DFT results

PW91 run on cubic In (indium) (Fm-3m), substitutional antimony (Sb_In), 1-in-27 replacement (remark: doubtful: it includes the strain energy of another functional's geometry) finished: ΔE_sub = 0.1 eV
MACE-MPA-0 (machine-learned potential) run on RuNiSi4 (P4/mmm), Ag substituting for Ru, 1 in 4 finished: ΔE_sub = 2.6 eV
MACE-MPA-0 (machine-learned potential) run on cubic VZr3C4 (Pm-3m), titanium at the vanadium position (Ti_V), 1-in-4 replacement finished: ΔE_sub = -1.5 eV
MACE-MPA-0+D3(BJ) (machine-learned potential) run on BiSbSTe2 (R3m), Br substituting for S, 1 in 7 finished: ΔE_sub = -0.1 eV
AM05 run on monoclinic AlSc5N6 (C2/m), indium at the scandium position (In_Sc) (site 1 of 3), 1-in-10 replacement (remark: doubtful: it includes the strain energy of another functional's geometry) finished: ΔE_sub = 5.0 eV
PBEsol run on tetragonal ZnCr2O4 (zinc chromite) (I4_1/amd), indium at the zinc position (In_Zn), 1-in-4 replacement finished: ΔE_sub = 1.9 eV
SCAN run on rhombohedral BiSbSe3 (R3m), germanium at the antimony position (Ge_Sb), 1-in-7 replacement (remark: doubtful: it includes the strain energy of another functional's geometry) finished: ΔE_sub = 0.5 eV
PET-OMAD-S (machine-learned potential) run on monoclinic Al2GaInSbAs3 (Pm), silicon at the antimony position (Si_Sb), 1-in-4 replacement finished: ΔE_sub = 0.5 eV